First-principles data

Within HSE06-D3(BJ)//r²SCAN+rVV10, a neutral B atom on Si's site in H-saturated 4H-SiC(11-20) (1.07 nm² cell) (remark: r2SCAN+rVV10 missed its lab check; includes a rearrangement of the surface; its electronic state is in doubt; may include the trapping of the dopant's carrier) is found to have a segregation energy from the fifth atomic layer to the second atomic layer (negative if favourable) of -0.48 eV.
Within r2SCAN meta-GGA, an O atom (bonded to 3 In and 1 Zn; to 2 In and 1 Zn without the defect; 3.59 Å from the defect) at an O vacancy (charge +2; the missing O was bonded to 4 In; nearest metals In at 2.4 Å, In at 2.6 Å, In at 2.6 Å, In at 2.7 Å and Ga at 3.8 Å) in amorphous multicomponent oxide with In, Ga and Zn cations in a mole ratio of 3:2:1 (remark: such values missed their lab check; a learned potential made the glass) is found to have a ¹⁷O quadrupolar coupling constant C_Q of 3.23 MHz and a η$_Q$ of 0.34.
Within CCSD(T)//PBE0-D3(BJ), the gas-phase reaction SiPhCl3 → SiCl3 + Ph (remark: not checked against measurements) is found to have a DH_298 (bond dissociation enthalpy) of 429.8 kJ mol⁻¹.
Within r2SCAN meta-GGA, a free-standing 0.64 nm thick (100) film of TiN (titanium mononitride) [Fm-3m] (3 atomic layers, with 5.6 F atoms/nm² adsorbed in an ordered layer on the top face) (remark: not checked against measurements) is found to have an adsorption energy per F atom relative to ½ F$_2$ (negative = bound, no ZPE) of -4.41 eV.
Within r²SCAN on r²SCAN+rVV10 geometries, a surface Ga atom (bonded to 4 O, and to N of the adsorbate; 0.6 Å below the adsorbate-free surface's top heavy atom) beside intact adsorbed Ta(NMe2)5 on amorphous InGaZnO$_4$ with 6.9 OH groups/nm² (coverage 0.86 per nm²) (remark: one small patch, and a learned potential made the glass; the surface is metastable, as it has a lower form; at best metastable, as a reacted form is lower) is found to have a Q$_{Bader}$ of Ga (ground state) of 1.89 e and a Bader charge of Ga with the core hole (hole charge included) of 2.24 e.
Within r2SCAN meta-GGA, an O atom (bonded to 2 In and 1 Ga; 2.60 Å from the defect) at interstitial H (charge -1; as H on metal; nearest metals In at 1.9 Å, In at 2.0 Å, Zn at 2.5 Å, Ga at 2.7 Å and Zn at 3.1 Å) in amorphous multicomponent oxide with In, Ga and Zn cations in a mole ratio of 2:2:1 (remark: such values missed their lab check; a learned potential made the glass; usually not the lowest form at this charge; includes a lasting rearrangement of the glass) is found to have a ¹⁷O quadrupolar coupling constant C_Q of 4.98 MHz and a η$_Q$ of 0.61.
A Zn atom (bonded to 4 O; 3.61 Å from the defect) at interstitial H (charge -1; as H on metal; nearest metals Zn at 1.7 Å, Zn at 1.8 Å, Zn at 2.6 Å, Zn at 3.3 Å and Zn at 3.3 Å) in amorphous Ga-Zn-O with Ga:Zn = 1:5 was studied in r2SCAN meta-GGA (remark: such values missed their lab check; a learned potential made the glass; usually not the lowest form at this charge), where its ⁶⁷Zn quadrupole coupling constant (C_Q) equals 27.0 MHz and its η$_Q$ equals 0.37.
A $\mathrm{Fe_{Ir}}$ center in Ir (iridium) was studied in RPBE (remark: the same calculation in PBEsol missed its lab check), where its diagonal component of the isotropic elastic dipole tensor, P$_{11}$ = P$_{22}$ = P$_{33}$ (positive for lattice expansion) equals -4.0 eV.
Within PBEsol (partly with r²SCAN force constants) + T-matrix and Boltzmann transport, a $\mathrm{Zr_{B}}$ center in cubic boron phosphide (charge +1, Zr relaxed off the site, no free-carrier scattering) (remark: the same calculation in r2SCAN missed its lab check on dopants that give free carriers; from a small supercell, whose images affect the defect strongly) is found to have a n$_{defect}$ for a 10% reduction in κ$_L$ at room temperature of 8.4e+17 cm⁻³ and a n$_{defect}$ for a 50% reduction in κ$_L$ at room temperature of 1.8e+19 cm⁻³.
the gas-phase reaction Ni(dmap)2 + H2 → NiH(dmap) + Hdmap (dmap: 1-dimethylamino-2-propoxo) was studied in CCSD(T)//PBE0-D3(BJ) (remark: not checked against measurements; a ground state's spin is unsure), where its reaction enthalpy change, ΔH$_{rxn}$ (298 K) equals 197.6 kJ mol⁻¹.
the vapor-phase ligand metathesis of WCl$_6$ with SiH(CH$_3$)$_3$ giving WHCl$_5$ and SiCl(CH$_3$)$_3$ was studied in PW6B95-D3(BJ)//ωB97X-D3(BJ) (remark: not checked against measurements; part of the path wasn't followed, so the barrier may be higher), where its activation enthalpy at 298 K relative to the separated reactants on the singlet surface equals 48.9 kJ mol⁻¹.
Within scalar-relativistic Hartree-Fock, an isolated pair of neutral Cl and Ru atoms (lowest electronic state found, relative to the separate atoms) (remark: not checked against measurements) is found to have an E$_{int}$ at R = 1.2 Å of 44.76 eV, an E$_{int}$ at R = 1.3 Å of 29.32 eV, an E$_{int}$ at R = 1.4 Å of 18.92 eV, an E$_{int}$ at R = 1.5 Å of 11.70 eV, an E$_{int}$ at R = 1.6 Å of 6.811 eV and an E$_{int}$ at R = 1.8 Å of 1.288 eV.
Within rev-vdW-DF2, an ordered monolayer of the carboxylic acid C9H18O2 (R-COOH → RCOO* + H*, R = octyl, H* on a surface anion) on bare (001)-oriented monoclinic WO$_3$ surface (remark: this kind of calculation missed its lab check; at one density or more, protons moved, so the layer isn't quite the equation's product) is found to have a most favorable packing density by energy per molecule (1.84 or 3.69) of 3.69 molecules/nm².
Within r²SCAN + Boltzmann transport with a constant relaxation time, V2P [Pnma] (r2SCAN structure, axes b < a < c) (remark: this method missed its lab check on Hall coefficients for a constant mean free path) is found to have a weak-field ordinary Hall coefficient at 295 K with the magnetic field along the a axis of -1.69 ×10⁻¹⁰ m³/C, an ordinary R$_H$ at 295 K (H ∥ b, low-field limit, negative if electron-like) of -3.01 ×10⁻¹⁰ m³/C, a normal Hall coefficient at 295 K in a weak magnetic field parallel to c (negative for n-type conduction) of -1.97 ×10⁻¹⁰ m³/C and a direction-averaged ordinary low-field Hall coefficient R$_H$ at 295 K (negative for electrons) of -2.22 ×10⁻¹⁰ m³/C.
Within HSE06 on r²SCAN+rVV10 geometries, layered hexagonal (held flat) GaN with Y on 8.33% of the cation sites (stress-free, one quasi-random Ga44Y4N48 cell) (remark: not checked against measurements) is found to have a VBM relative to wurtzite, aligned at the anions of 0.59 eV and a LUMO level relative to the wurtzite phase's LUMO, aligned at the anions of -0.04 eV.
Within r²SCAN on r²SCAN+rVV10 geometries, one Xe atom in hydrogenated amorphous silicon carbide (SiC:H) with 42% H (modelled as Si40C44H60) (at one cell's bottleneck, in a ring of 14 Si and 11 C atoms, centred 1.14 Å from the nearest atom of the undisturbed glass, closest contact Xe to H 2.35 Å) (remark: not checked against measurements; the glass is a bond-switching model) is found to have a permeation activation energy E$_P$ (maximum along the most favorable pathway through the glass, measured from the free gas) of 4.85 eV and an energy barrier for diffusion along the easiest path through the glass (highest point minus lowest-energy site) of 3.29 eV.
Within r²SCAN+rVV10, a shorted capacitor of wurtzite AlN (0001) between Hf(0001) electrodes (8 cation planes thick, hcp Hf strained to fit the film, single domain, at the interface that the polarization points toward) (remark: not checked against measurements; an interface reacted) is found to have a d$_{int}$ (last cation plane of the film to first plane of the electrode) of 2.44 Å, an interface-plane rumpling on the electrode side of 0.00 Å, a net charge of the nearer electrode half by Bader partitioning, normalised to interface area of 2.70 e/nm², an average Bader charge per N atom in the film's outermost N layer of -2.42 e and a maximum vertical offset Δz of the film's N from its outermost cations (positive toward the electrode) of -0.62 Å.
Within r²SCAN+rVV10//rev-vdW-DF2, the reaction CH3OH* → CH3* + OH* on Mo(110) precovered with 6.2 Br per nm² (1.12 nm² cell) (remark: the same calculation in rev-vdW-DF2 missed its lab check on clean surfaces' barriers; a structure isn't fully relaxed) is found to have an activation barrier relative to the adsorbed reactant of 1.40 eV, an E$_{TS}$ − E(separately adsorbed products) of 2.92 eV, a transition-state level on the energy profile, with the gas-phase reactant as zero of 0.47 eV and a transition-state energy relative to that on the clean surface, both referenced to the gas phase of 0.28 eV.
Within r2SCAN meta-GGA, fcc Cu symmetric tilt Σ5 (210)/[001] GB with Mg solute (substituting for Cu 2.6 Å from the boundary plane, one solute atom per 0.86 nm²) (remark: this method missed its lab check) is found to have a segregation energy ΔE$_{seg}$ from a bulk Cu substitutional site (negative if bound) of -0.08 eV.
Within rev-vdW-DF2, an ordered monolayer of the carboxylic acid C13H26O2 (R-COOH → RCOO* + H*, R = dodecyl, H* on a surface anion) on bare (001)-oriented monoclinic HfO$_2$ surface (3.79 molecules per nm², 1 per cell) (remark: includes a rearrangement of the surface) is found to have a tail gauche bond count of 0 per cell, an average number of bonds to the surface of 3 per molecule and an average length of the bonds between the molecule's oxygen and surface hafnium of 2.34 Å.
adsorbed atomic Cu on Al/Cu-terminated CuAl(20-1) (C2/m phase) (ideal cut, cell with β = 125°) was studied in RPBE (remark: not checked against measurements; a lower form of the defect may exist; another, rearranged cut of this plane is lower; this ideal face wouldn't be stable in equilibrium), where its ΔE$_f$^eff vs. stoichiometric bulk at 300 °C equals 0.13 eV.
Within r²SCAN-D4/SMD//B3LYP-D4, the aqueous cleavage of the Al-O bond of Al(OH)2(H2O)-OSi(OH)3 (a cluster model of a silicate of Al) by NH2OH (by its O) (3 further explicit waters, etchant at 1 mol/L, a path on which the metal first binds the new group) (remark: this method missed its lab check; the change with temperature is unreliable; the metal has fewer neighbors than in many solids, so may react far more easily than its film; the metal may hold too few waters; ωB97M-V's barriers on metals are below measured ones; forms with a further bridge, which can be much lower, were left out) is found to have a decadic logarithm of the Eyring–Polanyi rate per bond in s⁻¹ at 80 °C with etchant at 1 mol dm⁻³ of 5.9.
Within PBE0-D3(BJ)/SMD//B3LYP-D4, aqueous Si–N bond cleavage in Si(NH$_2$)$_3$-NHSiH$_3$ (Si3N4 cluster model) by H2O with the assistance of H$_3$PO$_4$ (3 further explicit waters, etchant at 1 mol/L, associative path) (remark: this method missed its lab check) is found to have a ΔG of the reactant complex vs. separated reactants (25 °C) of -19.0 kJ mol⁻¹, a free energy of the Si–O bond-forming transition state TS1 relative to the isolated reactants at 25 °C of 2.6 kJ mol⁻¹, a relative free energy ΔG of the adduct IM1 at 25 °C (separated reactants taken as zero) of -18.4 kJ mol⁻¹, a relative Gibbs energy of the adduct INT2 (25 °C, separated reactants as zero) of -9.9 kJ mol⁻¹, a relative Gibbs energy of intermediate 3 (adduct, 25 °C, separated reactants = 0) of -68.9 kJ mol⁻¹ and a relative Gibbs energy of intermediate 4 (adduct, 25 °C, separated reactants taken as zero) of -51.6 kJ mol⁻¹.
Within PBEsol on HSE06 geometries, a $\mathrm{C_{O}}$ center in m-zirconium dioxide (charge +3, spin 1/2, on the O site with 3 Zr at a mean 2.09 Å, about C1 symmetry, nucleus: O with 1 C at 1.38 Å and 2 Zr at 2.21 to 2.23 Å, 1.38 Å from the atom with the most spin) is found to have a ¹⁷O Fermi contact term of -4.17 MHz, a ¹⁷O anisotropic hfi parameter (A∥ − a)/2 of -18.1 MHz, a ¹⁷O C$_Q$ of -6.64 MHz and a local spin population from Voronoi analysis of 0.111 electrons.
Within r2SCAN meta-GGA, an O atom (bonded to 2 In and 1 Ga; 2.89 Å from the defect) at an O vacancy holding one H (charge -1; as H on metal; the missing O was bonded to 1 Ga and 2 Zn; nearest metals In at 1.6 Å, In at 1.8 Å, Zn at 1.9 Å, Zn at 3.5 Å and In at 3.6 Å) in amorphous multicomponent oxide with In, Ga and Zn cations in a mole ratio of 5:1:3 (remark: such values missed their lab check; a learned potential made the glass; it may ionize in a larger cell; metals trap two of the electrons, and in HSE06 such forms are almost never as stable as charge +1) is found to have a ¹⁷O quadrupolar coupling constant C_Q of -3.37 MHz and a η$_Q$ of 0.86.
the reaction Ru(dmbd)(CO)2* → Ru(dmbd)(CO)* + CO* on Ru/Si-terminated CsCl-type RuSi(110) (dmbd: 2,3-dimethylbutadiene) was studied in rev-vdW-DF2 (remark: this method missed its lab check), where its activation barrier relative to the adsorbed reactant equals 0.12 eV.
Within ωB97X-D3(BJ), gaseous SrCl2 (name: strontium dichloride) is found to have a zero-point energy E$_{ZP}$ of 0.040 eV.
the gas-phase reaction BiMe2I → BiMe2 + I was studied in a collision-limit estimate on r²SCAN-D4//PBE0-D3(BJ) (remark: not checked against measurements), where its upper-limit estimate of log10(k$_∞$ / s⁻¹) at T = 200 °C equals -8.2, its upper-limit estimate of log10(k$_∞$ / s⁻¹) at T = 300 °C equals -4.0 and its upper-limit estimate of log10(k$_∞$ / s⁻¹) at T = 400 °C equals -1.0.
Within r²SCAN + SOC, B19 Mg$_{0.5}$Cd$_{0.5}$ (r2SCAN structure, axes b < a < c) is found to have a specific Sharvin conductance, (111) plane of 0.597 ×10¹⁵ S/m².
A $\mathrm{Na_{i}}$ center in α-quartz silicon dioxide (charge 0, spin 1/2, about C1 symmetry, nucleus: Si with 4 O at 1.69 to 1.76 Å, with the most spin) was studied in r²SCAN on HSE06 geometries (remark: this charge is never the stable one; the isotropic part lacks core polarization), where its A$_{iso}$(²⁹Si) equals -1132 MHz and its silicon-29 dipolar hyperfine coupling constant (A∥ − A$_{iso}$)/2 equals -42.0 MHz.
an interstitial metal atom, Ca, in a-SiN:H with hydrogen concentration of 20 at.% (mean over cells' lowest sites) was studied in HSE06 on r²SCAN geometries (remark: not checked against measurements; the glass is a bond-switching model; the guest binds to a flaw of the glass in some cells; a charge between them is left out, as it didn't stay on the guest), where its transition level ε(+2/0) measured from the VBM equals 2.41 eV.
Within transition-state theory on r²SCAN+rVV10, the reaction SiHCl3(g) → SiHCl2* + Cl* (dissociative adsorption; SiHCl2 goes to the C atom and Cl to the Si atom) at two bonded surface atoms (bare Si and bare C) on 4H-SiC(11-20) with H on all other sites (1.07 nm² cell) (remark: this method missed its lab check on barriers) is found to have a log10 of the number of barrier crossings per second per free site from the gas at 1 Torr, 1100 °C of 2.2, a log10 of the number of barrier crossings per second per free site from the gas at 1 Torr, 1350 °C of 2.1, a log10 of the number of barrier crossings per second per free site from the gas at 1 Torr, 1600 °C of 2.1, a log10 of the rate constant in s⁻¹ from the adsorbed state at 1100 °C of 11.4, a log10 of the rate constant in s⁻¹ from the adsorbed state at 1350 °C of 11.4 and a log10 of the rate constant in s⁻¹ from the adsorbed state at 1600 °C of 11.5.